DFT results

compound; system; method; remark; result
V_O–NH complex near the a-SiO2/a-InGaZnO4 interface (model 2); z = 5.7 Å into amorphous SiO2, with z = 0 at interface 1; HSE06; "one site in one model; not checked against measurements"; "passivation reaction energy (negative if exothermic) exchanging atoms with N2 molecules and H2 molecules (Fermi level at mid-gap of amorphous InGaZnO4) -1.70 eV; passivation reaction energy (negative if exothermic) from NH3, releasing H2 (Fermi level at mid-gap of amorphous InGaZnO4) -0.59 eV"
Si dangling bond (backed by three O) with added NH2 near the interface of SiO2 on Si(001); z = 3.1 Å into amorphous SiO2, with z = 0 at interface 1; r2SCAN; "one site in one model; the site was built around H, so may be tight; a lower structure may be missing; not checked against measurements"; "passivation reaction energy (negative if exothermic) exchanging atoms with N2 molecules and H2 molecules (Fermi level at mid-gap of Si) -3.77 eV; passivation reaction energy (negative if exothermic) from NH3, releasing 1/2 H2 (Fermi level at mid-gap of Si) -2.78 eV"